DFT results

Formula & Symmetry & Functional & Density [g/cm³] & Energy above competing phases [meV/atom] \\
\hline
Tb7MnBr12 & #148 & r²SCAN & 5.51 & 10 \\